Computed values

[LDA] wurtzite AlN with Y on 33.3% of the cation sites, (0001) film at -1% biaxial strain, one quasi-random Al32Y16N48 cell, uniform polarization reversal through the layered hexagonal structure (remark: not checked against measurements): switching barrier E_b = 364.7 meV per formula unit, end-point energy difference of the switching path (final minus initial) at fixed dopant arrangement = 1.5 meV per formula unit
[r2SCAN] HfO2 (polar orthorhombic Pca2₁) doped with La on 6.25% of the cation sublattice and charge-balanced by vacancies on 1.56% of O sites, (111) layer under equibiaxial strain of 0%, one Hf30La2O63 special quasi-random cell, domain-wall-free switching through Pbcm with oxygen displaced across the cation layers (remark: not checked against measurements): switching barrier E_b = 164.4 meV per formula unit, end-point energy difference of the switching path (final minus initial) at fixed dopant arrangement = 6.2 meV per formula unit, switched charge density along c divided by two (P_s) = 67.7 μC cm⁻²
[r²SCAN+rVV10] non-centrosymmetric orthorhombic ZrO2 (Pca2_1) with a cation-site Al fraction of 12.5%, a compensating O-site vacancy fraction of 3.12% and the dopants filling neighbouring cation sheets one at a time perpendicular to the a direction, stress-free Zr28Al4O62 supercell, lowest-barrier unconstrained polarization reversal pathway found in 32 f.u. (remark: not checked against measurements; the polar phase is strongly distorted): switching barrier E_b = 41.5 meV per formula unit
[LDA] wurtzite AlN with 8.33% Zn and 8.33% Zr on the cation sublattice, (0001) film biaxially strained by -2%, one Al40Zn4Zr4N48 SQS, P reversal in 48 f.u., lowest path found, path unconstrained (remark: not checked against measurements): switching barrier E_b = 94.6 meV per formula unit